At the r²SCAN level, the CsCl-type RhAl(110) / about 10 Å of melt-quenched TiN / CsCl-type RhAl(110) junction (mean of 3 small-cell samples, bottom→top, close-packed rows parallel) (remark: this method missed its lab check; a learned potential made the glass) shows a W_sep,rigid at the weakest cut of 2.73 J/m^2 and a relaxed W_sep, weakest rigid-cut plane of 2.07 J/m^2.

According to rev-vdW-DF2//r²SCAN+rVV10, the reaction Si-H* + SiH3(NiPr2) → Si-SiH3* + HNiPr2 (ligand exchange on a hydrogen-ended surface) on H-terminated Si₀.₅Ge₀.₅(100)-(2×1) with one H per dimer atom (slab model with a 1.22 nm² lateral cell) (remark: not checked against measurements; a higher saddle may lie on the way; one random arrangement of the alloy) has a surface reaction barrier from the adsorbed reactant, E_act of 0.86 eV, an apparent activation energy (TS relative to the separated reactants) of 0.41 eV, an activation energy of the reverse reaction starting from an intermediate of 0.70 eV and an overall energy barrier including desorption (largest rise from any state to a later one) of 0.86 eV.